Simulation summary

| crystal | symmetry | system | functional | remark | result |
|---|---|---|---|---|---|
| ordered Sn0.5Ge0.5 | R-3m, #166 | +0.75% uniaxial deformation along [11-20] | GFN1-xTB (tight binding) | - | energy relative to the unstrained cell 0.279 meV/atom; uniaxial stress, positive in tension 0.437 GPa |
| zinc blende tin carbide | - | - | PBEsol | - | volume 15.9 Å³ per atom |
| Pb3CdTe4 | Imma | -2.4% biaxial strain in the (100) plane, other dimensions held | B3LYP | - | theoretical band gap 0.79 eV |
| HfPtS4 | P2/m, #10 | (100)-plane biaxial strain: +3% | r²SCAN+D3(BJ) | - | volume 21.3 Å³ per atom |
| MoN2Ti | P-6m2, #187 | cell parameters taken from ZrMoN2 | r2SCAN | - | mean distance to the nearest neighbour 2.211 Å; mean distance from the Ti site to its 6 nearest neighbours 2.279 Å |
| As2Nb3Sb2Ta | Cm, #8 | - | PBEsol | - | density of states within about 0.2 eV of the Fermi level 0.234 states/eV per atom |
| HfZr2NbS8 | Pmm2 | - | PBE | - | theoretical band gap 0.00 eV |
| Ag3SnP7 | P21/m | - | GLLB-SC | - | theoretical band gap 0.98 eV |
| cubic indium(III) phosphide | F-43m, #216 | (001)-plane biaxial strain: +3% | PBE+D3(BJ) | - | lowest optical phonon at the zone centre (negative if imaginary) 281.2 cm⁻¹ |
| NASICON-type O12P3RbSn2 | - | +0.8% uniaxial deformation along [0001] | r2SCAN | - | mean electron mass 0.52 electron masses |
| delta-niobium mononitride | - | - | r2SCAN | without LO-TO splitting | top optical phonon 354 cm⁻¹ |
| AlIn2N5Sc2 | R3m, #160 | (0001)-plane biaxial strain: +0.8% | PET-OMat-S+D3(BJ) (machine-learned potential) | - | energy relative to the unstrained cell 2.108 meV/atom; mean in-plane stress, positive in tension 3.620 GPa |